DFT results

r2SCANh gives MnSi2B2O8 (P-3) an electronic band gap (r2SCANh hybrid meta-GGA) of 5.97 eV and a ΔE_g (smallest vertical gap minus band gap, r²SCANh) of 0.04 eV.

r2SCANh predicts that CoNbF6 (R-3) has an electronic band gap (r2SCANh hybrid meta-GGA) of 1.70 eV and a ΔE_g (smallest vertical gap minus band gap, r²SCANh) of 0.14 eV.